H6 In1 Na1 Ru1 (P312, #149) / r²SCAN / energy of formation: -0.15 eV per atom